Computed values

Q: What does r2SCAN meta-GGA give for Fe₃Co in R3̄m, #166?
A: The mean Bader charge on iron atoms is 0.07 e and the mean Bader charge on cobalt atoms is -0.20 e.

Task: estimate the r2SCAN meta-GGA result for Ag₉In₂Bi in P4/mmm, #123.
Answer: mean Bader charge on silver atoms -0.11 e, mean Bader charge on indium atoms 0.44 e and mean Bader charge on bismuth atoms 0.10 e

Task: estimate the r2SCAN+rVV10 result for Rb₂TlAlSb₂ in Ibam, #72.
Answer: mean Bader charge on rubidium atoms 0.74 e, mean Bader charge on thallium atoms 0.11 e, mean Bader charge on aluminum atoms 1.54 e and mean Bader charge on antimony atoms -1.57 e

Task: estimate the r2SCAN meta-GGA result for CsTh₂(PO₄)₃ in C2/c, #15.
Answer: mean Bader charge on cesium atoms 0.90 e, mean Bader charge on thorium atoms 2.95 e, mean Bader charge on phosphorus atoms 3.87 e and mean Bader charge on oxygen atoms -1.54 e

Task: estimate the r2SCAN meta-GGA result for SrRhZn₄ in Pmma, #51.
Answer: mean Bader charge on strontium atoms 1.33 e, mean Bader charge on rhodium atoms -1.01 e and mean Bader charge on zinc atoms -0.08 e

Task: estimate the r2SCAN meta-GGA result for Ti5Bi2As2 in Cmce.
Answer: mean Bader charge on titanium atoms 1.19 e, mean Bader charge on bismuth atoms -1.26 e and mean Bader charge on arsenic atoms -1.72 e

Task: estimate the r2SCAN meta-GGA result for ZnIn₅Ga₄ in C2/m, #12.
Answer: mean Bader charge on zinc atoms 0.03 e, mean Bader charge on indium atoms 0.08 e and mean Bader charge on gallium atoms -0.11 e

Task: estimate the r2SCAN+rVV10 result for GdI₃ (gadolinium triiodide) in C2/m, #12.
Answer: mean Bader charge on gadolinium atoms 1.87 e and mean Bader charge on iodine atoms -0.62 e

Task: estimate the r2SCAN meta-GGA result for SrCaPd₂ in P4/mmm, #123.
Answer: mean Bader charge on strontium atoms 1.29 e, mean Bader charge on calcium atoms 1.34 e and mean Bader charge on palladium atoms -1.32 e

Task: estimate the r2SCAN meta-GGA result for Mo2Ru5SiB2 in P4/mbm.
Answer: mean Bader charge on molybdenum atoms 0.90 e, mean Bader charge on ruthenium atoms -0.42 e, mean Bader charge on silicon atoms 0.71 e and mean Bader charge on boron atoms -0.21 e

Q: What does r2SCAN meta-GGA give for Sc₂IrGe in P2₁/m, #11?
A: The mean Bader charge on scandium atoms is 1.58 e, the mean Bader charge on iridium atoms is -2.06 e and the mean Bader charge on germanium atoms is -1.09 e.

Task: estimate the r2SCAN meta-GGA result for Rb (elemental rubidium) in Fddd, #70.
Answer: mean Bader charge on rubidium atoms 0.00 e

Q: What does r2SCAN+rVV10 give for K₂In₂SnSe₆ in C2/m, #12?
A: The mean Bader charge on potassium atoms is 0.81 e, the mean Bader charge on indium atoms is 1.27 e, the mean Bader charge on tin atoms is 1.42 e and the mean Bader charge on selenium atoms is -0.93 e.

Task: estimate the r2SCAN meta-GGA result for CsTaN₂ in I4̄2d, #122.
Answer: mean Bader charge on cesium atoms 0.80 e, mean Bader charge on tantalum atoms 2.49 e and mean Bader charge on nitrogen atoms -1.65 e

Q: What does r2SCAN meta-GGA give for Sc6NiTe2 in P-62m?
A: The mean Bader charge on scandium atoms is 1.18 e, the mean Bader charge on nickel atoms is -3.23 e and the mean Bader charge on tellurium atoms is -1.91 e.

Q: What does r2SCAN meta-GGA give for KC₄N₃ (potassium tricyanomethide) in P1̄, #2?
A: The mean Bader charge on potassium atoms is 0.89 e, the mean Bader charge on carbon atoms is 0.80 e and the mean Bader charge on nitrogen atoms is -1.36 e.

Q: What does r2SCAN meta-GGA give for Mg5In2Ga in I4/mmm?
A: The mean Bader charge on magnesium atoms is 1.23 e, the mean Bader charge on indium atoms is -1.32 e and the mean Bader charge on gallium atoms is -3.50 e.

Task: estimate the r2SCAN meta-GGA result for MnTa2Te4 in C2/m.
Answer: mean Bader charge on manganese atoms 0.97 e, mean Bader charge on tantalum atoms 1.10 e and mean Bader charge on tellurium atoms -0.79 e

Task: estimate the r2SCAN meta-GGA result for Sr₂ScPt₄Al₃ in P4̄m2, #115.
Answer: mean Bader charge on strontium atoms 1.40 e, mean Bader charge on scandium atoms 1.55 e, mean Bader charge on platinum atoms -2.37 e and mean Bader charge on aluminum atoms 1.71 e

Q: What does r2SCAN meta-GGA give for Pt5SiBi in P4/mmm?
A: The mean Bader charge on platinum atoms is -0.54 e, the mean Bader charge on silicon atoms is 1.72 e and the mean Bader charge on bismuth atoms is 1.00 e.

Q: What does r2SCAN meta-GGA give for BaNi₂Si in Pmmn, #59?
A: The mean Bader charge on barium atoms is 1.17 e, the mean Bader charge on nickel atoms is -0.51 e and the mean Bader charge on silicon atoms is -0.15 e.

Task: estimate the r2SCAN meta-GGA result for LiBi2IrO6 in P21/c.
Answer: mean Bader charge on lithium atoms 0.91 e, mean Bader charge on bismuth atoms 1.97 e, mean Bader charge on iridium atoms 1.94 e and mean Bader charge on oxygen atoms -1.13 e

Q: What does r2SCAN+rVV10 give for Ba₂SrIn₂Sb₄ in C2/m, #12?
A: The mean Bader charge on barium atoms is 1.33 e, the mean Bader charge on strontium atoms is 1.40 e, the mean Bader charge on indium atoms is 0.36 e and the mean Bader charge on antimony atoms is -1.19 e.

Task: estimate the r2SCAN+rVV10 result for La₆SnBi₂Te₃ in C2/m, #12.
Answer: mean Bader charge on lanthanum atoms 1.54 e, mean Bader charge on tin atoms -1.82 e, mean Bader charge on bismuth atoms -1.61 e and mean Bader charge on tellurium atoms -1.39 e